Computed values

1. ordered Cd0.75Zn0.25Se [#156], +1.5% shear deformation between [11-20] and [1-100]: DFT-PBE mean NN distance 2.606 Å, shortest bond length from Se to its first coordination sphere 2.487 Å, distance from Se to its farthest first-shell neighbor 2.686 Å
2. Co1 Fe2 Pd1 [#47]: PET-OMat-S (machine-learned potential) bulk modulus 172 GPa
3. MnTe [Fm-3m]: SCAN (remark: not the ground state) electronic density of states near the Fermi level (within about 0.2 eV) 0.314 states/eV per atom, mean Fermi speed 6.141 10⁵ m/s, spin polarisation near the Fermi level 40.04 %, largest local spin magnetic moment μ_spin 4.382 μB [expt.: MnTe (NiAs type, P63/mmc): ordered moment = 5 μB (for Mn)]
4. 1T-TaSe2 [P-3m1], +2% biaxial strain in the (0001) plane, other dimensions held: rev-vdW-DF2 minimum optical phonon frequency ω_min at the Γ point (imaginary modes negative) 141.5 cm-1
5. Mg2Cd4S3Se3 [P3m1], at 4 GPa: HSE06@PBE calculated bandgap energy 2.01 eV
6. Ag2 Co5 Cu1 [#156], -1.5% (0001) biaxial strain: EAM (force field) elastic strain energy 4.917 meV per atom, average in-plane normal stress (+ tensile, − compressive) -4.199 GPa
7. Nb3TaN4 [Pm-3m]: DFT-PBE (remark: doubtful) electronic density of states near the Fermi level (within about 0.2 eV) 0.421 states/eV per atom
8. Fe1 Mn1 O6 Sb2 [#8]: MACE-MPA-0 (machine-learned potential) (remark: doubtful: it relaxed to a cell whose proportions differ from the given one's by over 8%) minimum optical phonon frequency ω_min at the Γ point (imaginary modes negative) 61.75 cm-1
9. ordered Zr0.75Hf0.25O2 [#25], uniaxial strain ∥ [100]: +1.5%, transverse dimensions constant: DFT-PBEsol elastic strain energy 2.580 meV per atom, σ (uniaxial, tension positive) 5.435 GPa
10. O6 Ru1 Sr2 Ta1 [#123], (001) biaxial strain, ε_∥ = +1.6%, ε_⊥ = 0: SCAN net magnetic moment μ 0.10 μB per atom
11. thortveitite-type In2Ge2O7 [C2/m], +1.2% uniaxial strain along [001]: DFT-PBEsol distance from In to its farthest first-shell neighbor 2.216 Å, strain averaged over the two transverse directions -0.407 %
12. Bi2 Ge1 Te4, 2D sheet, biaxial strain ε_∥ = +3%: DFT-r2SCAN (remark: doubtful) valence band maximum below the vacuum level 5.63 eV